Calculated properties

crystal, space group, case, theory, remark, result
rhombohedral BiNiO3, "R3m, no. 160", -, CHGNet 0.3.0 (machine-learned potential), -, G_VRH 41.41 GPa; E_VRH 106.0 GPa; elastic modulus C11 148.3 GPa; elastic modulus C12 62.17 GPa; elastic modulus C13 45.66 GPa; elastic modulus C33 125.4 GPa
orthorhombic Ag2SnTiTe4, "Fmm2, no. 42", -, DFT-PBEsol, -, G_VRH 5.22 GPa; E_VRH 14.85 GPa; Poisson's ratio (Hill) 0.424; longitudinal sound speed in the polycrystalline material 2.620 km/s; aggregate shear-wave velocity VS 0.954 km/s; θD from elastic constants 101.2 K
hexagonal LaPdAl, "P-6m2, no. 187", -, PET-OMAD-S (machine-learned potential), doubtful: it relaxed to a cell whose proportions differ from the given one's by over 8%, G_VRH 9.77 GPa; E_VRH 28.02 GPa; elastic modulus C11 110.3 GPa; elastic modulus C12 103.5 GPa; elastic modulus C13 55.48 GPa; elastic modulus C33 61.71 GPa
hexagonal TlRbLa2O4, "P-6m2, no. 187", -, DFT-r2SCAN, -, G_VRH 28.46 GPa; E_VRH 75.81 GPa; elastic modulus C11 152.5 GPa; elastic modulus C12 72.79 GPa; elastic modulus C13 38.00 GPa
monoclinic Cd6S3SeTe2, "Cm, no. 8", -, Stillinger-Weber (force field), -, G_VRH 29.53 GPa; E_VRH 74.55 GPa; Poisson's ratio (Hill) 0.262; longitudinal sound speed in the polycrystalline material 4.108 km/s; aggregate shear-wave velocity VS 2.332 km/s; θD from elastic constants 253.7 K
tetragonal MgCd4S4Te, "I-4m2, no. 119", -, MACE-MPA-0 (machine-learned potential), -, G_VRH 14.71 GPa; E_VRH 40.02 GPa; elastic modulus C11 71.50 GPa; elastic modulus C12 28.88 GPa; elastic modulus C13 42.83 GPa; elastic modulus C33 58.21 GPa
monoclinic Ba2Y2O5, "C2/m, no. 12", -, MACE-MPA-0 (machine-learned potential), -, G_VRH 38.91 GPa; E_VRH 102.9 GPa; Poisson's ratio (Hill) 0.323; longitudinal sound speed in the polycrystalline material 5.211 km/s; aggregate shear-wave velocity VS 2.667 km/s; θD from elastic constants 339.6 K
cubic KZnCl3, "Pm-3m, no. 221", -, DFT-r2SCAN, -, G_VRH 20.92 GPa; E_VRH 53.88 GPa; elastic modulus C11 67.57 GPa; elastic modulus C12 29.61 GPa; elastic modulus C44 22.33 GPa
triclinic Ag2CdGeSSe3, "P1, no. 1", -, PET-OMAD-S (machine-learned potential), -, G_VRH 15.38 GPa; E_VRH 42.24 GPa; highest zone-center phonon frequency of the computed cell 342.3 1/cm; E − E(Cm ordering) 0.793 meV per atom; Poisson's ratio (Hill) 0.373; longitudinal sound speed in the polycrystalline material 3.678 km/s
trigonal HfTi2S2Se4, "P3m1, no. 156", lattice fixed to that of HfZr2S2Se4, r2SCAN+D3(BJ), "doubtful: a control may not isolate what it is meant to, or may not be quite as described", G_VRH 19.65 GPa; E_VRH 45.08 GPa; elastic modulus C11 99.50 GPa; elastic modulus C12 13.81 GPa; elastic modulus C13 1.60 GPa; elastic modulus C44 8.61 GPa
monoclinic CuHgScTe3, "Cm, no. 8", -, MACE-MPA-0 (machine-learned potential), -, G_VRH 10.06 GPa; E_VRH 27.80 GPa; Poisson's ratio (Hill) 0.382; longitudinal sound speed in the polycrystalline material 3.015 km/s; aggregate shear-wave velocity VS 1.319 km/s; θD from elastic constants 138.1 K
TaMn2B, Cmcm, -, MACE-MPA-0 (machine-learned potential), -, G_VRH 133.3 GPa; E_VRH 341.5 GPa; highest zone-center phonon frequency of the computed cell 601.1 1/cm; Poisson's ratio (Hill) 0.281; longitudinal sound speed in the polycrystalline material 6.259 km/s; aggregate shear-wave velocity VS 3.455 km/s